The Pd<sub>i</sub><sup>0</sup> defect in Ba<sub>8</sub>Pd<sub>3</sub>Cu (space group R-3m) (24-atom supercell) was studied in SCAN+rVV10, where its density of states within about 0.4 eV of the Fermi level equals 0.652 states/eV per atom.
Within DFT-PBEsol, the (11-20) surface of Mn<sub>6</sub>CN<sub>2</sub> (space group P-31m) (film 4.7 angstroms in thickness) is found to have a mean distance to the nearest neighbour of 1.875 Å, a distance between the film's outermost nuclei of 3.960 Å and a shortest distance between two atoms of 1.835 Å.
The Br<sub>Te</sub> defect in Li<sub>8</sub>N<sub>2</sub>Te (space group I4<sub>1</sub>md) (substitution level 1/4) was studied in DFT-PBEsol (remark: doubtful: this method may have relaxed the cell to another structure than the given one), where its net spin moment of the cell equals 0.444 μB and its largest spin moment on one atom equals 0.011 μB.
Within HSE12s, VNbCSn (space group P-3m1) is found to have a density of states within about 0.4 eV of the Fermi level of 0.441 states/eV per atom.
The (001) surface of Mo<sub>2</sub>C (space group Pnnm) (film 10.5 angstroms in thickness) was studied in HISS, where its calculated band gap equals 0.0 eV. When bulk Mo2C (phase not stated) is measured, the band gap is 0 eV (a metal, no gap).
Within WC, Zr<sub>2</sub>Ni<sub>2</sub>Au (space group P4/mbm) is found to have a density of states within about 0.4 eV of the Fermi level of 0.719 states/eV per atom.
The Va<sub>Te</sub><sup>0</sup> defect (site 2 of 4) in TiMo<sub>3</sub>Te<sub>8</sub> (space group Cm) (24-atom supercell) was studied in r2SCAN+rVV10, where its mean outward shift of the defect site's first shell of neighbours equals -0.045 Å and its largest shift of a host atom equals 0.068 Å.
The (11-20) surface of Ti<sub>4</sub>GaSn (space group P-6m2) (film 6.9 angstroms in thickness) was studied in DFT-HSE06, where its calculated band gap equals 0.0 eV.
The Va<sub>Se</sub><sup>0</sup> defect (site 5 of 6) in Mo<sub>2</sub>VSe<sub>6</sub> (space group Cm) (27 atoms per supercell, pure elements as reference) was studied in rVV10, where its formation energy equals 2.2 eV.
The (001) surface of Pd3Ag2Sn (space group P2/m) (13.9 Å film) was studied in DFT-r2SCAN, where its surface energy equals 1.0 J/m2.
RbLiSnBrCl5 (space group P1) was studied in SevenNet-l3i5+D3(BJ) (machine-learned potential), where its volume equals 30 Å³/atom.
Within DFT-PBEsol, Sc<sub>4</sub>Sb<sub>3</sub>S (space group Cmmm) is found to have a calculated band gap of 0.0 eV.
Within HSEsol, a two-dimensional structure of BiSbSe<sub>3</sub> (space group Pmn2<sub>1</sub>) (1 ML) (remark: doubtful) is found to have an electron affinity of 4.3 eV.
The (100) surface of CdHg<sub>2</sub>Se<sub>2</sub>Te (space group Cmc2<sub>1</sub>) (film 19.8 angstroms in thickness) was studied in DFT (LDA), where its ionization energy equals 5.3 eV.
Within DFT-HSE06, the (110) surface of Co2PtCu2 (space group Immm) (4.2 Å film) (remark: doubtful: the cells may be in different spin or electronic states, so their differences needn't come from the stated change) is found to have a density of states within about 0.2 eV of the Fermi level of 0.221 states/eV per atom, a spin polarisation near the Fermi level of 21.59 % and a largest spin moment on one atom of 2.260 μB.
Within rev-vdW-DF2, Zr4PtSi (space group P4/mcc) is found to have a density of states within about 0.4 eV of the Fermi level of 1.033 states/eV per atom.
Within r2SCAN+SOC, the (11-20) surface of LuPtP (space group P-6m2) (film 10.1 angstroms in thickness) is found to have a surface energy of 1.6 J/m2.
Within DFT-PBEsol, the (110) surface of ordered TaW<sub>0.5</sub>Mo<sub>0.5</sub> (space group P4mm) (film 9.0 angstroms in thickness) is found to have a surface energy of 3.1 J/m2.
Within DFT-PBEsol, the (100) surface of BaIr<sub>2</sub>Sn<sub>2</sub> (space group I4/mmm) (film 6.7 angstroms in thickness) is found to have a density of states within about 0.2 eV of the Fermi level of 0.590 states/eV per atom.
The Sn<sub>S</sub><sup>0</sup> defect (site 2 of 4) in ZrSnPt<sub>2</sub>S<sub>8</sub> (space group P-3m1) (36 atoms per supercell, pure elements as reference) was studied in HSE06+D3(BJ) (remark: doubtful: it includes the strain energy of another functional's geometry), where its formation energy equals 2.1 eV.
Within N12-SX, MgZn<sub>3</sub>Ag<sub>2</sub>F<sub>10</sub> (space group Cm) (remark: doubtful: it includes the strain energy of another functional's geometry) is found to have an energy of mixing from Mg2AgF5 and Zn2AgF5 in the Cmcm structure of 0.084 meV/atom.
Within DFT-HSE06, a neutral Kr interstitial in TlSnCl3 (space group P-1) (30-atom cell) is found to have a calculated widest gap near the Fermi level of 3.147 eV and a calculated gap between filled and empty levels of 3.147 eV.
A neutral Ba vacancy in BaCuO2 (space group P4/mmm) (32-atom cell, from the pure elements) was studied in r2SCAN+D4, where its formation energy equals 8.0 eV.
Within DFT-r2SCAN, La4InTe3 (space group I4/mmm) is found to have a lattice constant a of 6.518 Å and a lattice constant c of 13.08 Å.
Within DFT-r2SCAN, Co2PtNi3 (space group Amm2) is found to have a net magnetic moment of 1.1 μB/atom.
The (010) surface of La<sub>2</sub>YScO<sub>6</sub> (space group P2<sub>1</sub>/c) (film 5.9 angstroms in thickness) was studied in DFT-r2SCAN, where its ionization energy equals 5.5 eV.
The Ta<sub>Cu</sub> defect in 2H delafossite CuAlO<sub>2</sub> (12.5% Ta-doped) was studied in r2SCAN+rVV10 (remark: doubtful: differences from other cells or methods may come from unequal k-meshes, smearings or other settings), where its largest spin moment on one atom equals 0.570 μB.
The Va<sub>Pd</sub><sup>0</sup> defect in Mg<sub>4</sub>Pt<sub>2</sub>PdAg (space group R-3m) (32-atom supercell) was studied in DFT-r2SCAN, where its density of states within about 0.4 eV of the Fermi level equals 0.314 states/eV per atom.
ordered ZnSe<sub>0.6</sub>Te<sub>0.4</sub> (space group R3m) was studied in PET-OMat-S+D3(BJ) (machine-learned potential), where its elastic constant C44 equals 20.99 GPa, its Poisson's ratio (Hill average) equals 0.308, its longitudinal speed of sound in a polycrystal equals 4.001 km/s, its transverse speed of sound in a polycrystal equals 2.108 km/s and its elastic Debye temperature equals 240.5 K.
The (010) surface of Ag<sub>2</sub>Al (space group P2<sub>1</sub>/m) (film 6.0 angstroms in thickness) was studied in DFT (LDA) (remark: doubtful: it includes the strain energy of another functional's geometry), where its surface energy equals 1.2 J/m2.
Nb2Pt (space group P4/nmm) was studied in MACE-MPA-0 (machine-learned potential), where its shear modulus (Hill average) equals 72.67 GPa, its Young's modulus (Hill average) equals 194.9 GPa, its elastic constant C11 equals 294.8 GPa, its elastic constant C12 equals 181.0 GPa, its elastic constant C13 equals 143.3 GPa and its elastic constant C33 equals 318.4 GPa.
A (110) surface slab of Au<sub>3</sub>In<sub>3</sub>Sn<sub>2</sub> (t<sub>film</sub> ≈ 10 Å, surface ∥ parent {110}_tet, Ag replacing the outermost In) was studied in OFR2, where its work function equals 4.3 eV.